Computed values

Compound, Functional, Remark, ΔE_r (each adsorbed species calculated separately) [eV]
the reaction H2* + Cl* → HCl* + H* on Ru(0001), optB88-vdW//rev-vdW-DF2, not checked against measurements, 1.25
the reaction CH2C* → CHC* + H* on Mo(111), optB88-vdW//rev-vdW-DF2, not checked against measurements, -0.56